Computed values

With PET-OMat-S (machine-learned potential), we obtain for V2Hf2C3N [Pmmm] a cell volume per atom of 10.9 Å³ per atom. Calculations on ordered SrBr0.25Cl1.75 [Pm] with HSE06 yield a cell volume per atom of 31.5 Å³ per atom.